DFT results

triclinic Cu2ZrCl6 (No. 2); r2SCAN; least direct gap in r2SCAN, from whose bands the model starts 1.60 eV
Na2MgSnS4 (P2/m); r2SCAN; least direct gap in r2SCAN, from whose bands the model starts 1.34 eV
monoclinic Na2PdBr4 (No. 12); r2SCAN; least direct gap in r2SCAN, from whose bands the model starts 1.36 eV
orthorhombic Zn3O2Se (No. 36); r2SCAN; least direct gap in r2SCAN, from whose bands the model starts 1.53 eV